Computed values

compound	space group	system	method	result
ordered Hf₀.₂₅Zr₀.₇₅O₂	P1, #1	-	r2SCAN+D3(BJ)-ATM	volume 11.3 Å³ per atom
2H-NbS₂	-	isolated sheet, 2 layers	rVV10	cleavage energy 0.46 J/m²
KPt₂S₃	R-3m, #166	Se_S center, 1 in 12	HSE06@PBE	theoretical widest gap near the Fermi level 2.030 eV; theoretical gap between filled and empty levels 2.030 eV
B2 PdCu	Pm-3m	(110) surface, 18.8 Å film	r²SCAN	surface energy 1.63 J/m²